Simulation summary

Within r2SCAN+rVV10, Ta3NbCo8 [R3m] is found to have a net magnetization of 1.04 μ_B/atom.

Fe3Co3Si2 [R3m] (-4.5% biaxial strain in the (0001) plane, other dimensions held) was studied in DFT-LDA, where its largest local magnetic moment (spin contribution) equals 2.728 μB.

Within DFT (PBEsol), Mg4TiSnO8 [P2/m] is found to have a θD from the mean sound velocity of 683.2 K.

Within LAK, Be12Hf [I4/mmm] (remark: doubtful: it includes the strain energy of another functional's geometry) is found to have an enthalpy of formation of -0.16 eV/atom.

Within DFT-LDA, Cd6Se5Te [Cm] (-0.8% (100) biaxial strain) is found to have an atomic volume of 28.1 Å³ per atom.

Experimentally, BiOCl (P4/nmm) has a smallest direct gap of 3.5 eV (298 K, optical absorption). Within DFT-LDA, matlockite-type BiOCl is found to have a theoretical smallest valence-to-conduction band gap at the same k-point of 2.908 eV.

NbW2Si6 [C222] (uniaxial [100] strain of +1%) was studied in DFT (PBEsol), where its longest Si bond length in the first coordination shell equals 2.755 Å and its mean lateral strain ε_lat equals -0.170 %.

InAlSb2 [R3m] (under 0.5 GPa pressure) was studied in MACE-MPA-0 (machine-learned potential), where its min. optical phonon freq. at Γ (imag. as negative) equals 39.75 1/cm.

In the lab, FeN (F-43m) shows a = 4.33 Å (γ″, zincblende). gamma''-FeN was studied in DFT (PBEsol), where its cell parameter a equals 4.187 Å, its D_calc equals 6.320 g/cc and its mean nearest-neighbor separation equals 1.813 Å.

CuW [P4/mmm] was studied in PW91, where its atomic volume equals 14.1 Å³ per atom.

calcite-type AlBO3 (+1.5% (0001) biaxial strain) was studied in vdW-DF-C09, where its E(ε) − E(0) equals 6.719 meV per atom and its average in-plane stress (tensile positive) equals 8.327 GPa.

Within r2SCAN+rVV10, Ga2SeS [P-6m2] (under 1 GPa pressure) is found to have a theoretical band gap of 1.53 eV.

Cs3MnFe2F9 [P63/mmc] was studied in PBE+U, where its atomic volume equals 17.3 Å³ per atom.

Within r2SCAN meta-GGA, YCr2CdO6 [Pm] is found to have a net magnetization of 0.50 μ_B/atom.

Within rev-vdW-DF2, Sn6SSe5 [Amm2] (-3% (001) biaxial strain) is found to have a longest Sn bond length in the first coordination shell of 2.964 Å and a strain perpendicular to the (001) plane of 1.181 %.

A sheet of GeSb2S4 was studied in PW91 (remark: doubtful), where its ionization energy equals 5.14 eV.